Simulation summary

KSrBP2O8 in Cc by r2SCAN → mean electron effective mass 0.55 m_e
Rb2Cu2ThTe4 in C2/m by r²SCAN+rVV10 → mean electron effective mass 0.60 m_e
C32H24N2O2 in C2 by r²SCAN+rVV10 → mean electron effective mass 7.90 m_e
FrTbO2 in P63/mmc by r2SCAN → mean electron effective mass 0.42 m_e
C22H18Br2N2O8 in C2/m by r²SCAN+rVV10 → mean electron effective mass 4.60 m_e
MgIn2SnAs4 in I-42m by r²SCAN+rVV10 → mean electron effective mass 0.06 m_e
C3H7BaN3O3S3 in P21/c by r²SCAN+rVV10 → mean electron effective mass 4.20 m_e
Al2GeS4 in Cccm by r2SCAN → mean electron effective mass 0.77 m_e
YGaTe3 in Ama2 by r²SCAN+rVV10 → mean electron effective mass 0.30 m_e
Nd2S3 in Pnma by r2SCAN → mean electron effective mass 0.41 m_e
Rb2ScPuS4 in P2/m by r²SCAN+rVV10 → mean electron effective mass 10.00 m_e
Cs2Hg2Te2S in C2/m by r²SCAN+rVV10 → mean electron effective mass 0.34 m_e
Ra3Gd2MoO9 in P-3m1 by r2SCAN → mean electron effective mass 1.20 m_e
Ga2RuBr8 in C2/m by r²SCAN+rVV10 → mean electron effective mass 1.30 m_e
Ba2CrTaS6 in R-3m by r2SCAN → mean electron effective mass 0.88 m_e
InGaThCl6 in P-31c by r²SCAN+rVV10 → mean electron effective mass 33.00 m_e
Cs2KAsBr6 in Fm-3m by r²SCAN+rVV10 → mean electron effective mass 0.57 m_e
BiAlF6 in R-3 by r2SCAN → mean electron effective mass 1.00 m_e
BaSrMgAsP in Cmc21 by r²SCAN+rVV10 → mean electron effective mass 0.51 m_e
KBi(CO3)2 in C2/c by r2SCAN → mean electron effective mass 2.00 m_e
K2PmPuO6 in Fm-3m by r2SCAN → mean electron effective mass 10.00 m_e
TlGeVI6 in P312 by r²SCAN+U+rVV10 → mean electron effective mass 4.30 m_e
manganese tungstate (MnWO4) in Cmcm by r²SCAN+U → mean electron effective mass 6.50 m_e
InSnSe3 in P-31m by r²SCAN+rVV10 → mean electron effective mass 0.13 m_e